First-principles data

RPBE + dilute-defect thermodynamics run on calcium monosilicide (No. 63), Ca-rich by 0.2 at.% (remark: the same calculation in r2SCAN missed its lab check on diffusion in compounds; a lower path may exist) finished: effective activation energy for diffusion along c via the Si antisite-vacancy pair at 300 °C (formation + migration) = 7.46 eV, c-axis effective activation energy for diffusion mediated by Si interstitials at 300 °C, E_f + E_m = 3.84 eV
HISS run on V_O near the interface of m-HfO2 (001) over amorphous SiO2, 1.7 Å into the monoclinic HfO2 from interface 2, at a site bonded to 3 Hf, Fermi level at the VBM of monoclinic HfO2, against O2 molecules (remark: one site in one model; not checked against measurements) finished: ΔE_f, charge state +1 = 2.28 eV, ΔE_f, charge state 0 = 7.06 eV, ΔE_f, charge state -1 = 13.41 eV, ΔE_f, charge state -2 = 19.70 eV
RPBE//r2SCAN+rVV10 run on (110)-oriented niobium with a clean surface, etch step HF(g) → F (on 3 Nb) + H (on 3 Nb) (HF breaking its H-F bond), lateral cell area of 1.23 nm² (remark: not checked against measurements) finished: adsorption energy of the reactant in the initial state, negative when bound = -0.06 eV, E(product) − E(separated reactants) = -1.89 eV
optB88-vdW//rev-vdW-DF2 run on the reaction CCCH2O* + O* → CCCHO* + OH* on Cu(111) (remark: the same calculation in rev-vdW-DF2 missed its lab check) finished: activation energy relative to the separately adsorbed reactants = 0.81 eV
ωB97M-V/C-PCM//B3LYP-D4 run on acid hydrolysis of the Si–Si bond in the silicon cluster model SiH2(SiH3)-SiH3 by H3O⁺ in aqueous solution, microsolvated by 3 additional H2O, c(etchant) = 1 mol/L, direct path without an adduct (remark: this method missed its lab check; probably too high, as the hydronium must stay beside the bond) finished: complexation free energy at 25 °C (reactant complex minus separated reactants) = 42.8 kJ/mol, free energy of activation (ΔG‡) measured from the separate reactants for Si-Si bond rupture accompanied by Si-O bond formation and 2 hydrogen transfers at 25 °C = 185.3 kJ/mol, ΔG of the product complex vs. separated reactants (25 °C) = -13.1 kJ/mol
HSE06 on r2SCAN+rVV10 geometries run on (010) 180° domain wall in orthorhombic Pca21 HfO2, with the tetragonal pattern reversed and the polar layers shifted by half a cell, strained across the polar axis by 0% along a and +3% along b (remark: not checked against measurements) finished: calculated bandgap energy (of a single domain, on the supercell's k-mesh) = 6.04 eV, calculated bandgap energy (with the walls, on the supercell's k-mesh) = 5.42 eV, valence-band edge shift with respect to the single domain = 0.43 eV, change in conduction band minimum from the single-domain value = -0.20 eV
HSE06 on r2SCAN geometries run on a-InZnO (In:Zn = 1:5), O atom (bonded to 2 In and 2 Zn at 2.01 to 2.27 Å), no defects, quench #1 (remark: such values missed their lab check; a learned potential made the glass) finished: ¹⁷O quadrupole coupling C_Q (eQV_zz/h) = -3.07 MHz
DD-RSH-CAM run on tetragonal barium titanate, Cr incorporated on the Ti sublattice (Cr_Ti) (remark: the perfect host is probably unstable at 0 K; a charge may not be stable; this method missed its lab check on levels) finished: emission bandwidth at 300 K for electron capture by a center of charge 0 = 0.88 eV
rev-vdW-DF2 run on *HCOOH → *COOH + *H on CO*-precovered Ru(0001), 9.8 CO* nm⁻², simulation cell of 1.02 nm² in the surface plane (remark: this method missed its lab check on clean surfaces' barriers; any barrier to entering the layer is left out) finished: transition-state level on the energy profile, with the gas-phase reactant as zero = -0.16 eV
ωB97M-V//r2SCAN+rVV10 with a CCSD(T) cluster correction run on chlorine-terminated Si(001)-2×1 surface, in-plane strain −1.5% (positive = tensile), reaction SiH4(g) + Cl* → H* + SiH3Cl(g) (exchange with a surface group; the two bonds swap partners) at a surface Si atom, 2.29 nm² slab cell (remark: not checked against measurements) finished: ΔE_ads before reaction (negative if bound) = -0.15 eV, reaction energy from separated reactants to separated products = -0.04 eV, reaction energy ΔE, separated reactants → adsorbed products (before desorption) = 0.02 eV
rev-vdW-DF2//r2SCAN+rVV10 run on a-SiO2 (4.1 OH/nm²), reaction O-[C5H15N2Si]* + Hf(NMe2)4 → O-Hf(NMe2)3* + [C5H15N2Si]NMe2 (Hf(NMe2)4 = tetrakis(dimethylamido)hafnium) at a full inhibitor layer of tris(dimethylamino)(methyl)silane (bound by SiMe(NMe2)3 + H* → SiC5H15N2* + C2H7N; 1.4 per nm²), lateral cell area: 1.45 nm² (remark: not checked against measurements; one patch of a glass that a learned potential made; the slab has a lower form) finished: E(adsorbed products) − E(separated reactants) = 0.04 eV
transition-state theory on optB88-vdW//r2SCAN+rVV10 run on wurtzite CoO(0001) with 5.7 bridging OH per nm² (a model of native cobalt oxide), reaction HfCp(OMe)3 → Hf(C5H5)(OMe)2* + OMe* (HfCp(OMe)3 = (cyclopentadienyl)trimethoxohafnium), 1.40 nm² supercell, gas pressure 10 Pa (remark: r2SCAN+rVV10 missed its lab check on sticking probabilities; includes a rearrangement of the surface; other bonds change too; the product can fall back, so it assumes a further step that takes 1 s; the saddle may be that of another motion; this method nearly closes the oxide's gap; with estimated vibrations) finished: log10 of net reaction events per site per second at 150 °C, disregarding competing reactions = 0.0, log10 of net reaction events per site per second at 250 °C, disregarding competing reactions = 0.0, log10 of net reaction events per site per second at 350 °C, disregarding competing reactions = -2.4, log10 of net reaction events per site per second at 450 °C, disregarding competing reactions = -4.7
hybrid DFT (HSE06) run on ceria (CeO2), H interstitial (H_i) (remark: not checked against measurements) finished: emission FWHM at 300 K for hole capture in charge state 0 = 0.58 eV
ωB97X-D3(BJ) run on gaseous RuCl⁻, quintet, anion of: ruthenium monochloride finished: interatomic distance d(Ru-Cl) = 2.390 Å
DFT (r2SCAN) run on In-Ga-Zn oxide (amorphous, 10:1:1 metal atomic ratio), Ga atom (bonded to 6 O at 1.92 to 2.27 Å), no defects, quench #3 (remark: such values missed their lab check; a learned potential made the glass) finished: ⁷¹Ga quadrupolar coupling constant C_Q = 18.8 MHz, asymmetry parameter of the nuclear quadrupole interaction = 0.29
CCSD(T)//ωB97X-D3(BJ) run on the gas-phase dissociative ionization e⁻ + PbCl2 → PbCl + Cl⁺ + 2 e⁻ (remark: not checked against measurements) finished: thermochemical threshold E_th(0 K) = 16.27 eV
scalar-relativistic LDA run on an isolated pair of neutral Ta and Tl atoms, lowest electronic state found, relative to the separate atoms (remark: not checked against measurements; lacks spin-orbit coupling, which matters here) finished: energy relative to the separated atoms at R = 1.2 Å = 134.4 eV, energy relative to the separated atoms at R = 1.3 Å = 87.82 eV, energy relative to the separated atoms at R = 1.4 Å = 57.74 eV, energy relative to the separated atoms at R = 1.5 Å = 37.96 eV, energy relative to the separated atoms at R = 1.6 Å = 24.82 eV, energy relative to the separated atoms at R = 1.8 Å = 9.788 eV
ωB97M-V//ωB97X-D3(BJ) run on SiOCl(OH)⁻(g) → SiO(OH)⁻(g) + Cl(g) (remark: not checked against measurements) finished: fragmentation energy at 0 K = 3.06 eV
transition-state theory on r2SCAN+rVV10 run on amorphous Ta2O5 with 4.7 OH per nm², tricarbonyl(1,3-cyclohexadiene)ruthenium adsorbed, 1.27 nm² cell, gas at 10 Pa (remark: not checked against measurements; one patch of a glass that a learned potential made; the slab has a lower form) finished: common logarithm of the fraction of sites occupied by the intact molecule at equilibrium at 250 °C, disregarding reactions = -4.5
HSE06 on r2SCAN geometries run on amorphous InGaZnO4 cooled from the melt at 3 K/ps, Zn atom (bonded to 5 O; 3.83 Å from the defect) at an O vacancy (charge 0; the missing O was bonded to 1 In, 1 Ga and 2 Zn; nearest metals In at 1.5 Å, Ga at 1.8 Å, Zn at 2.2 Å, Zn at 2.7 Å and Ga at 3.5 Å) (remark: such values missed their lab check; a learned potential made the glass; includes a lasting rearrangement of the glass) finished: electric quadrupole interaction constant C_Q(⁶⁷Zn) = 21.3 MHz
hybrid DFT (HSE06) run on Cl on O's site in amorphous Ga2O3, at an O site originally bonded to Ga at 1.81 Å, Ga at 1.87 Å, Ga at 1.92 Å (remark: a learned potential made the glass; not checked against measurements; one site in one model) finished: incorporation energy of ½Cl2 into the O vacancy (initial charge 0, final charge +1, Fermi energy at the CBM, negative if exothermic) = 0.69 eV, incorporation energy of ½Cl2 into the O vacancy (initial charge +2, final charge +1, Fermi energy at the CBM, negative if exothermic) = -0.46 eV
LAK on r2SCAN geometries run on a-InGaO (In:Ga = 1:1), Ga atom (bonded to 4 O at 1.80 to 1.91 Å) (the higher in coupling of 2 such), no defects, quench #1 (remark: such values missed their lab check; a learned potential made the glass) finished: ⁷¹Ga quadrupolar coupling constant C_Q = -16.9 MHz
r2SCAN on HSE06 geometries run on beta-silicon nitride, C incorporated on the N sublattice (C_N), charge 0, spin 1/2, on the N site with 3 Si at a mean 1.73 Å, about C3h symmetry, nucleus: Si with 4 N at 1.73 to 1.74 Å, 3.38 Å from the atom with the most spin, mean of 6 alike finished: Voronoi atomic spin population ρ = 0.000 electrons
r2SCAN+rVV10 run on Al(CH3)3 on a clean Au(111) slab, coverage 0.86 × 10¹⁴ cm⁻², molecular state (remark: the real surface's reconstruction is left out) finished: net charge of the adsorbed species by Bader partitioning = 0.56 e, adsorbate-induced work-function shift, Δφ = -0.42 eV
rev-vdW-DF2 run on *CH3CHCHC(CH3)O → *CH3CCHC(CH3)O + *H on the Al/Ir-terminated IrAl(110) facet (remark: this method missed its lab check) finished: intrinsic activation energy of the surface step, from the adsorbed reactant = 0.82 eV, transition-state level on the energy profile, with the gas-phase reactant as zero = -1.10 eV
DFT (r2SCAN) run on wurtzite beryllium oxide (No. 186), B interstitial (B_i) finished: Q_Bader(B), q = +1 = 0.77 e, Q_Bader(B), q = 0 = 0.01 e, Q_Bader(B), q = -1 = -0.69 e, Q_Bader(B), q = -3 = -2.23 e
hybrid DFT (HSE06) run on HZO (No. 7), C incorporated on the O sublattice (C_O), polar orthorhombic phase, Hf and Zr in alternate (001) planes, charge +1, spin 1/2, on the O site with 2 Hf and 2 Zr at a mean 2.19 Å, about C1 symmetry, nucleus: Zr with 7 O at 2.04 to 2.27 Å, 4.52 Å from the atom with the most spin (remark: this charge is never the stable one; the isotropic part is numerically unsure by about 3 MHz; the isotropic part lacks core polarization) finished: smallest-magnitude principal value of the ⁹¹Zr hyperfine tensor = -6.83 MHz, zirconium-91 principal hyperfine coupling (intermediate in magnitude) = -6.99 MHz, largest-magnitude principal value of the ⁹¹Zr hyperfine tensor = -10.1 MHz
DFT (PBEsol) run on Pca21-phase ZrO2 with V on 12.5% and vacancies on 3.12% of the cation sites, the vacancies compensating the dopant charge, unstressed, disorder represented by a single Zr27V4O64 quasirandom cell (remark: not checked against measurements; uncertain, as one strain is very soft) finished: Hill-averaged bulk modulus = 164 GPa, modulus of rigidity (Hill average) = 72 GPa
DFT (r2SCAN) run on In-Ga-Zn oxide (amorphous, 2:1:1 metal atomic ratio), O atom (bonded to 2 In, 1 Ga and 1 Zn; 3.66 Å from the defect) at an O vacancy holding two H (charge +2; as one H on metal and a hydroxyl; the missing O was bonded to 3 In and 1 Zn; nearest metals Zn at 1.8 Å, In at 2.1 Å, In at 2.4 Å, In at 2.4 Å and Ga at 3.8 Å) (remark: such values missed their lab check; a learned potential made the glass) finished: ¹⁷O quadrupole coupling C_Q (eQV_zz/h) = 1.03 MHz, asymmetry parameter of the nuclear quadrupole interaction = 0.89
LAK + Landauer transport run on C54 TiSi2 (011) twin boundary with interstitial hydrogen, solute density 3.53 per nm², axis labels chosen so that a < b < c (remark: the same calculation in r2SCAN missed its lab check on pure metals' clean boundaries) finished: solute contribution to the specific grain boundary resistance = -0.079 fΩ m², specific resistance = 0.732 fΩ m², average electron reflection coefficient = 31.1 %, ballistic Landauer conductance per unit area = 0.4246 ×10¹⁵ S/m²
B2GP-PLYP-D3(BJ)//ωB97X-D3(BJ) run on gas-phase dissociative attachment (e + SnCl3(OAc) → OAc + SnCl3⁻) (remark: not checked against measurements) finished: thermochemical threshold E_th(0 K) = -0.54 eV
rev-vdW-DF2 run on atomic Co adsorbed on Co/Si-terminated CoSi(100) (remark: this method missed its lab check) finished: formation energy referenced to solid Co = 1.12 eV